r²SCAN with spin–orbit coupling gives LaAu in #63 (r²SCAN meta-GGA geometry, axes labelled b, c, a from longest to shortest) an average Fermi velocity of 5.27 ×10⁵ m/s.
PBEsol gives Li9Al4 in #12 (r2SCAN-optimized geometry with lattice parameters b < c < a) an average Fermi velocity of 7.06 ×10⁵ m/s.
HSE06 predicts that PbTaS2 in #194 (geometry optimized at the r²SCAN level) has an average Fermi velocity of 10.1 ×10⁵ m/s.
LAK gives SrNi2As2 in #139 (geometry optimized at the r²SCAN level) an average Fermi velocity of 4.93 ×10⁵ m/s.